First-principles data

VCuZn$_{6}$ in P4/mmm | DFT-r2SCAN | ρλ along the worst axis 18.0 ×10⁻¹⁶ Ω m²